Within RPBE, a symmetric Σ9 (221)[1-10] tilt boundary with Mn-for-Al substitution in RuAl (CsCl prototype) (1.25 solute atoms per nm²) (remark: not checked against measurements; the solute's site lies off the boundary plane) is found to have an E_seg at the most stable site vs. the same site type in bulk RuAl (negative if bound) of 0.02 eV.